[scalar-relativistic ωB97M-V] isolated neutral Be–Ag atom pair, lowest electronic state found, head-on collision, vs. center-of-mass energy (remark: not checked against measurements): distance of closest approach (at 1 eV) = 1.646 Å, distance of closest approach (at 3 eV) = 1.496 Å, distance of closest approach (at 10 eV) = 1.258 Å, distance of closest approach (at 30 eV) = 1.022 Å, distance of closest approach (at 100 eV) = 0.778 Å, distance of closest approach (at 300 eV) = 0.558 Å
[scalar-relativistic CCSD(T)] isolated neutral Xe–Ba atom pair, lowest electronic state found, head-on collision, vs. center-of-mass energy (remark: not checked against measurements): distance of closest approach (at 1 eV) = 2.932 Å, distance of closest approach (at 3 eV) = 2.559 Å, distance of closest approach (at 10 eV) = 2.158 Å, distance of closest approach (at 30 eV) = 1.794 Å, distance of closest approach (at 100 eV) = 1.396 Å, distance of closest approach (at 300 eV) = 1.054 Å
[scalar-relativistic PBE0] isolated neutral In–Lu atom pair, lowest electronic state found, head-on collision, vs. center-of-mass energy (remark: not checked against measurements): distance of closest approach (at 1 eV) = 2.222 Å, distance of closest approach (at 3 eV) = 2.075 Å, distance of closest approach (at 10 eV) = 1.815 Å, distance of closest approach (at 30 eV) = 1.530 Å, distance of closest approach (at 100 eV) = 1.223 Å, distance of closest approach (at 300 eV) = 0.966 Å
[scalar-relativistic r²SCAN] isolated neutral Rb–Ru atom pair, lowest electronic state found, head-on collision, vs. center-of-mass energy (remark: not checked against measurements): distance of closest approach (at 1000 eV) = 0.654 Å, distance of closest approach (at 3000 eV) = 0.4669 Å
[scalar-relativistic PBE0] an isolated pair of neutral Ir and Au atoms, lowest electronic state found, head-on collision, by centre-of-mass energy (remark: not checked against measurements): distance of closest approach (at 300 eV) = 1.021 Å, distance of closest approach (at 1000 eV) = 0.783 Å, distance of closest approach (at 3000 eV) = 0.591 Å
[scalar-relativistic ωB97M-V] isolated neutral Ba–Ta atom pair, lowest electronic state found, head-on collision, vs. center-of-mass energy (remark: not checked against measurements; lacks spin-orbit coupling, which matters here): distance of closest approach (at 1 eV) = 2.240 Å, distance of closest approach (at 3 eV) = 2.060 Å, distance of closest approach (at 10 eV) = 1.821 Å, distance of closest approach (at 30 eV) = 1.569 Å, distance of closest approach (at 100 eV) = 1.275 Å
[scalar-relativistic LDA] an isolated pair of neutral Ga and Hg atoms, lowest electronic state found, head-on collision, by centre-of-mass energy (remark: not checked against measurements): distance of closest approach (at 1 eV) = 2.033 Å, distance of closest approach (at 3 eV) = 1.881 Å, distance of closest approach (at 10 eV) = 1.655 Å, distance of closest approach (at 30 eV) = 1.420 Å, distance of closest approach (at 100 eV) = 1.155 Å, distance of closest approach (at 300 eV) = 0.916 Å
[scalar-relativistic MP2] isolated neutral Kr–Pb atom pair, lowest electronic state found, head-on collision, vs. center-of-mass energy (remark: not checked against measurements): distance of closest approach (at 300 eV) = 0.977 Å, distance of closest approach (at 1000 eV) = 0.723 Å, distance of closest approach (at 3000 eV) = 0.524 Å
[scalar-relativistic Hartree-Fock] isolated neutral Se–Au atom pair, lowest electronic state found, head-on collision, vs. center-of-mass energy (remark: not checked against measurements): distance of closest approach (at 1000 eV) = 0.692 Å, distance of closest approach (at 3000 eV) = 0.509 Å
[scalar-relativistic ωB97M-V] isolated neutral Be–Mg atom pair, lowest electronic state found, head-on collision, vs. center-of-mass energy (remark: not checked against measurements): distance of closest approach (at 1000 eV) = 0.2194 Å, distance of closest approach (at 3000 eV) = 0.117 Å
[scalar-relativistic PBE0] an isolated pair of neutral Ca and Sb atoms, lowest electronic state found, head-on collision, by centre-of-mass energy (remark: not checked against measurements): distance of closest approach (at 1 eV) = 2.211 Å, distance of closest approach (at 3 eV) = 2.032 Å, distance of closest approach (at 10 eV) = 1.751 Å, distance of closest approach (at 30 eV) = 1.459 Å, distance of closest approach (at 100 eV) = 1.142 Å, distance of closest approach (at 300 eV) = 0.855 Å
[scalar-relativistic PBE0] an isolated pair of neutral Cu and Pt atoms, lowest electronic state found, head-on collision, by centre-of-mass energy (remark: not checked against measurements): distance of closest approach (at 300 eV) = 0.876 Å, distance of closest approach (at 1000 eV) = 0.658 Å, distance of closest approach (at 3000 eV) = 0.4848 Å
[scalar-relativistic MP2] an isolated pair of neutral Cd and Xe atoms, lowest electronic state found, head-on collision, by centre-of-mass energy (remark: not checked against measurements): distance of closest approach (at 1 eV) = 2.674 Å, distance of closest approach (at 3 eV) = 2.296 Å, distance of closest approach (at 10 eV) = 1.902 Å, distance of closest approach (at 30 eV) = 1.577 Å, distance of closest approach (at 100 eV) = 1.257 Å, distance of closest approach (at 300 eV) = 1.001 Å
[scalar-relativistic ωB97M-V] isolated neutral Ar–Sb atom pair, lowest electronic state found, head-on collision, vs. center-of-mass energy (remark: not checked against measurements): distance of closest approach (at 1 eV) = 2.657 Å, distance of closest approach (at 3 eV) = 2.150 Å, distance of closest approach (at 10 eV) = 1.758 Å, distance of closest approach (at 30 eV) = 1.456 Å, distance of closest approach (at 100 eV) = 1.131 Å, distance of closest approach (at 300 eV) = 0.844 Å
[scalar-relativistic Hartree-Fock] isolated neutral F–Y atom pair, lowest electronic state found, head-on collision, vs. center-of-mass energy (remark: not checked against measurements): distance of closest approach (at 1000 eV) = 0.4474 Å, distance of closest approach (at 3000 eV) = 0.292 Å
[scalar-relativistic LDA] isolated neutral Ag–Bi atom pair, lowest electronic state found, head-on collision, vs. center-of-mass energy (remark: not checked against measurements; lacks spin-orbit coupling, which matters here): distance of closest approach (at 1 eV) = 2.019 Å, distance of closest approach (at 3 eV) = 1.927 Å, distance of closest approach (at 10 eV) = 1.753 Å, distance of closest approach (at 30 eV) = 1.539 Å, distance of closest approach (at 100 eV) = 1.274 Å